Computed values

InPd<sub>8</sub>Pt<sub>2</sub> [C2/m] by r2SCAN => width of hyperbolic range 0.00 eV, mean interband ε2 from 800 to 2500 nm 62
La2Mg4RuPt [Amm2] by r2SCAN => width of hyperbolic range 0.00 eV, mean interband ε2 from 800 to 2500 nm 34
CSScZr [P-6m2] by r2SCAN => width of hyperbolic range 0.47 eV, mean interband ε2 from 800 to 2500 nm 3.5
Co<sub>2</sub>Ni<sub>4</sub>Sc [I4/mmm] by r2SCAN => width of hyperbolic range 0.00 eV, mean interband ε2 from 800 to 2500 nm 54
CuMo<sub>4</sub>Nb<sub>5</sub> [P4/mmm] by r2SCAN => width of hyperbolic range 0.00 eV, mean interband ε2 from 800 to 2500 nm 58
AuNb<sub>3</sub> [Cmmm] by r2SCAN => width of hyperbolic range 0.00 eV, mean interband ε2 from 800 to 2500 nm 57
Ca3Au4Sn4 [Immm] by r2SCAN => width of hyperbolic range 0.00 eV, mean interband ε2 from 800 to 2500 nm 47
IrSi<sub>2</sub>Y [Cmcm] by r2SCAN => width of hyperbolic range 0.00 eV, mean interband ε2 from 800 to 2500 nm 27
Ga<sub>3</sub>Pd<sub>4</sub>Sc [R-3m] by r2SCAN => width of hyperbolic range 0.00 eV, mean interband ε2 from 800 to 2500 nm 29
Ag<sub>3</sub>BaIn<sub>2</sub> [P6/mmm] by r2SCAN => width of hyperbolic range 0.00 eV, mean interband ε2 from 800 to 2500 nm 31
Ga<sub>6</sub>InZn<sub>6</sub> [Immm] by r2SCAN => width of hyperbolic range 0.00 eV, mean interband ε2 from 800 to 2500 nm 119
Ca<sub>2</sub>CuRh<sub>3</sub>Sn<sub>4</sub> [P-4m2] by r2SCAN => width of hyperbolic range 0.00 eV, mean interband ε2 from 800 to 2500 nm 38
Ba<sub>3</sub>In<sub>2</sub>Pt<sub>7</sub> [R-3m] by r2SCAN => width of hyperbolic range 0.00 eV, mean interband ε2 from 800 to 2500 nm 35
CFe<sub>6</sub>Zn<sub>2</sub> [P4/mmm] by r2SCAN => width of hyperbolic range 0.00 eV, mean interband ε2 from 800 to 2500 nm 37
LiNi6Si6 [P6/mmm] by r2SCAN => width of hyperbolic range 0.00 eV, mean interband ε2 from 800 to 2500 nm 33
In8Ga3Bi2 [C2/m] by r2SCAN => width of hyperbolic range 0.00 eV, mean interband ε2 from 800 to 2500 nm 99